First-principles data

At the LDA level, tetragonal Na1 S1 Tl1 in P4/nmm shows a volume of 23.1 Å³/atom.

According to r2SCAN, rhombohedral Al2 Ga3 N4 Sb1 in R3m has a formation energy of -0.78 eV/atom.

According to r2SCAN, rhombohedral Cd1 Hg3 Se1 Te3 in R3m has a volume of 33.9 Å³/atom.

According to rVV10, monoclinic S1 Sn3 Te7 Ti1 in Pm (remark: doubtful: the cell and its end members may not have kept one structure) has an energy of mixing from TiSn3S8 and TiSn3Te8 in the P2/m structure of -19.31 meV/atom.

According to r²SCAN+D3(BJ), HgCd4STe4 in R3m has a volume of 32.6 Å³/atom.

According to PET-OMAD-S (machine-learned potential), monoclinic ordered Si0.5Ge0.25Sn0.25 in Cm has a formation energy of 0.22 eV/atom.

At the AK13 level, monoclinic Cd1 Cu2 S3 Se1 Si1 in Cm shows a mean electron effective mass of 0.30 m_e.

According to PET-OMAD-S (machine-learned potential), trigonal Ca2 Pb1 Se3 in P-3m1 (remark: without LO-TO splitting) has a highest zone-center phonon frequency of 243 cm-1.

According to LDA, monoclinic Mg2 S3 Se1 Zn2 in C2 (remark: doubtful: it includes the strain energy of another functional's geometry) has an energy of mixing from MgZnSe2 and MgZnS2 in the I-42d structure of 4.205 meV/atom.

At the PBEsol level, monoclinic La1 O8 Ta2 Y1 in P2 (remark: without LO-TO splitting) shows a highest zone-center phonon frequency of 790 cm-1.

At the r²SCAN+rVV10 level, tetragonal Ag2 Au1 In1 Sn2 in P-4m2 shows a density of states within about 0.2 eV of the Fermi level of 0.349 states/eV per atom.

At the OFR2 level, orthorhombic As1 Ga1 N1 Sb1 in Pmn21 shows a volume of 19.5 Å³/atom.

At the MACE-MPA-0 (machine-learned potential) level, tetragonal Nb1 O6 Sr2 Ti1 in I4/m (+1% uniaxial strain along [110]) shows an energy relative to the unstrained cell of 0.942 meV/atom and a uniaxial stress, positive in tension of 2.312 GPa.

At the r2SCAN level, tetragonal Si2 Sn1 in I-4m2 (at 6 GPa) shows a computed smallest direct gap of 0.363 eV.

According to r2SCAN, MgAl2Se4 spinel has a hole mass (harmonic mean over directions) of 0.640 m_e.

According to r²SCAN+D4, rhombohedral Li2 Mg1 N2 Zn1 in R3m has a static dielectric constant of 11.7.